Simulation summary

Calculations on a surface Y atom (bonded to 5 O, and to 2 O of the adsorbate; 1.4 Å below the adsorbate-free surface's top heavy atom) beside reacted hexafluoroacetylacetone (enol) (split into C5HF6O2 (on Y) and H (on O)) on fluorinated bixbyite Y2O3(111) surface (3.1 bridging F/nm²) (coverage 0.52 per nm²) with HSE06 ΔSCF on r2SCAN+rVV10 geometries (remark: its lab check passed, but had no case like this; other products may be lower; less sure for a transition metal in a compound) yield an Y 3d5/2 core-level shift with respect to the substrate line of 0.58 eV.